DFT results

With r2SCAN, we obtain for Ba3Te2O9 (space group No. 194) a shear modulus G of 35.8 GPa, a Young's modulus E of 92.8 GPa, a Poisson's ratio ν of 0.30, a density of 6.27 g/cm^3, a modulus of hydrostatic compression of 75.1 GPa and a universal elastic anisotropy (A_U) of 0.43.
With r2SCAN, we obtain for Nb2CoGe (niobium cobalt germanide) (space group No. 11) a shear modulus G of 88.6 GPa, a Young's modulus E of 228 GPa, a Poisson's ratio ν of 0.28, a density of 8.44 g/cm^3, a modulus of hydrostatic compression of 175 GPa and a universal elastic anisotropy (A_U) of 1.2.
Calculations on the Ca-Rh-Au compound CaRhAu (space group No. 74) with r2SCAN yield a shear modulus G of 46.0 GPa, a Young's modulus E of 122 GPa, a Poisson's ratio ν of 0.32, a density of 9.81 g/cm^3, a modulus of hydrostatic compression of 115 GPa and a universal elastic anisotropy (A_U) of 0.61.
Calculations on the Ba-Pd-Zn-Ga compound BaPdZnGa (space group No. 160) with r2SCAN yield a shear modulus G of 19.7 GPa, a Young's modulus E of 52.8 GPa, a Poisson's ratio ν of 0.34, a density of 6.40 g/cm^3, a modulus of hydrostatic compression of 52.4 GPa and a universal elastic anisotropy (A_U) of 2.5.
With r2SCAN, we obtain for the Y-Ni-Rh-In compound Y3NiRh2In3 (space group No. 189) a shear modulus G of 37.1 GPa, a Young's modulus E of 99.2 GPa, a Poisson's ratio ν of 0.34, a density of 7.84 g/cm^3, a modulus of hydrostatic compression of 102 GPa and a universal elastic anisotropy (A_U) of 0.67.
With r2SCAN, we obtain for NaBa2OsO6 (sodium barium osmium oxide) (space group No. 225) a shear modulus G of 49.4 GPa, a Young's modulus E of 126 GPa, a Poisson's ratio ν of 0.28, a density of 6.84 g/cm^3, a modulus of hydrostatic compression of 94.2 GPa and a universal elastic anisotropy (A_U) of 0.01.
Calculations on Ca2Pd3CuGa4 (space group P-4m2) with r2SCAN yield a shear modulus G of 16.9 GPa, a Young's modulus E of 47.7 GPa, a Poisson's ratio ν of 0.41, a density of 6.62 g/cm^3, a modulus of hydrostatic compression of 88.8 GPa and a universal elastic anisotropy (A_U) of 1.4.
Calculations on Y3RuAl3Si2 (space group P-62m) with r2SCAN yield a shear modulus G of 73.8 GPa, a Young's modulus E of 178 GPa, a Poisson's ratio ν of 0.20, a density of 4.80 g/cm^3, a modulus of hydrostatic compression of 99.0 GPa and a universal elastic anisotropy (A_U) of 0.38.